Computed values

Crystal; Space group; Case; Functional; Remark; Result
CoFe₃Nb₂; P6₃/mmc, No. 194; Zn on the Fe site, on 1 of 18 sublattice sites; r2SCAN+rVV10; doubtful: it includes the strain energy of another functional's geometry; substitution energy E_sub 0.03 eV
MnCo5; P4/mmm; (110) surface, 5.2 Å film; DFT-r2SCAN; -; total magnetic moment per atom 2.24 μB/atom